Compound & Symmetry & Case & Theory & Remark & Result \\
\hline
monoclinic Mg$_{3}$Pb$_{5}$S$_{7}$Se & Cm, #8 & tellurium-on-sulfur substitution (site 7 of 7), site fraction 1/21 & hybrid DFT (HSE06) & - & calculated largest energy gap near the Fermi level 0.391 eV; calculated gap between the highest occupied and lowest unoccupied levels 0.391 eV \\
tetragonal Zr$_{2}$Pd$_{9}$Cu & P4/mmm, #123 & titanium-on-zirconium substitution, site fraction 1/4 & hybrid DFT (HSE06) & - & electronic density of states near the Fermi level (within about 0.4 eV) 0.401 states/eV per atom \\
rhombohedral SrNiSi$_{2}$ & R3m, #160 & (11-20) surface, t$_{film}$ = 9.7 Å & hybrid DFT (HSE06) & doubtful & electronic density of states near the Fermi level (within about 0.2 eV) 0.333 states/eV per atom \\
Ni$_{2}$AuZn & - & (100) thin film, approximately 8 Å thick, indexed in the ordered unit cell, with Ag on the outermost Au sites & DFT (PBEsol) & doubtful: the cells may differ in a second way, such as a distortion that only some of them made, so their differences needn't come from the stated change & mean nearest-neighbor separation 2.472 Å; thickness excluding van der Waals radii 7.291 Å; substituent–host NN distance in the slab 2.584 Å \\
tetragonal Ca$_{4}$ZrPd$_{5}$ & P4/mmm, #123 & (110) surface, t$_{film}$ = 9.7 Å & DFT (PBEsol) & - & surface energy σ 0.9 J/m^2 \\
monoclinic Ca$_{3}$V$_{2}$O$_{8}$ & C2/m, #12 & lead-on-calcium substitution (site 2 of 2), site fraction 1/12 & hybrid DFT (HSE06) & - & unit cell dimension a 10.01 Å; lattice parameter b 5.536 Å; cell length c 6.792 Å; mean dopant–neighbour distance over the 6 closest atoms 2.570 Å; ΔV/V (per-atom volumes) 1.209 % \\
tetragonal V$_{3}$Cr & P4/mmm, #123 & titanium-on-vanadium substitution (14-fold site), site fraction 1/24 & HISS & - & electronic density of states near the Fermi level (within about 0.4 eV) 0.737 states/eV per atom \\
RbKC2 & Pnma & - & DFT (PBEsol) & - & bulk elastic modulus 21 GPa \\